According to DFT-HSE06, Mn replacing Ga (MnGa) in monoclinic InGaZnO4 (IGZO) (P2/m, monoclinic) (Ga and Zn ordered in rows, charge +2, spin 1, about Cs symmetry, nucleus: In with 6 O at 2.13 to 2.28 Å, 3.61 Å from the atom with the most spin, mean of 2 alike) (remark: the sign means little, as η is near 1) has a quadrupolar coupling constant CQ of ¹¹⁵In of 163 MHz and an asymmetry parameter of the electric-field-gradient (EFG) tensor of 0.99.
According to PBEsol on HSE06 geometries, Cu on In's site in bixbyite In2O3 (Ia-3) (charge 0, spin 1, on the In site with 6 O at a mean 2.18 Å, about S6 symmetry, nucleus: In with 6 O at 2.13 to 2.22 Å, 3.3 Å from the atom with the most spin, mean of 6 alike) has a quadrupolar coupling constant CQ of ¹¹⁵In of 116 MHz and a ∫(ρ↑ − ρ↓) dV over the atom's Voronoi cell of -0.001 electrons.